Computed values

triclinic NaAuF5 [#2] by r2SCAN shifted to the HSE06 gap -> onset of direct absorption at 1 per μm 3.71 eV, calculated onset above band gap 0.07 eV, onset of direct absorption at 10 per μm 4.49 eV, direct absorption at 589 nm 0.00 per μm, efficiency of an ideal solar cell 0.5 μm thick by direct absorption 0.5 %
monoclinic RhTi6S12 [#12] by r2SCAN meta-GGA -> nearest neighbours (Ti–S) 2.39 Å, nearest neighbours (Rh–S) 2.43 Å
MgAuZn [P-62m] by r2SCAN meta-GGA -> reflectance (450 nm) 83 %, reflectance (550 nm) 83 %, reflectance (633 nm) 83 %, reflectance (650 nm) 83 %
tetragonal Sc5Ru4Sn [#123] by r2SCAN meta-GGA -> states at the Fermi level 0.44 per eV per atom